Q: What does PET-OMat-S (machine-learned potential) give for monoclinic Ir₈Rh₂Co (#12)?
A: The volume is 14 Å³/atom.

Q: What does PET-OMAD-S (machine-learned potential) give for monoclinic MgCdSSe (#8)?
A: The volume is 25 Å³/atom.

Q: What does PET-OMat-S (machine-learned potential) give for orthorhombic RuNi₃Ge₂ (#26)?
A: The volume is 13 Å³/atom.

Q: What does DFT-r2SCAN give for tetragonal Pd₅Au₂Te (#139)?
A: The volume is 16 Å³/atom.

Q: What does DFT-PBEsol give for hexagonal Sc₂Mn₃Ge (#194)?
A: The volume is 14 Å³/atom.

Task: estimate the DFT-PBEsol result for orthorhombic MoGeSi (#42).
Answer: volume 14 Å³/atom

Task: estimate the r2SCAN+D3(BJ)+SOC result for tetragonal SrMgPt₂Sn (#119).
Answer: volume 22 Å³/atom

Task: estimate the DFT-r2SCAN result for hexagonal Ca₂RhZn₃ (#194).
Answer: volume 19 Å³/atom

Q: What does DFT-PBEsol give for GaSb (R-3m)?
A: The volume is 29 Å³/atom.

Q: What does DFT-r2SCAN give for monoclinic AgPdZnSi₂ (#5)?
A: The volume is 17 Å³/atom.

Q: What does DFT-r2SCAN give for tetragonal NiPtSi₄ (#123)?
A: The volume is 15 Å³/atom.

Q: What does MACE-MPA-0 (machine-learned potential) give for monoclinic Sr₂BiSbO₄BrCl (#6)?
A: The volume is 23 Å³/atom.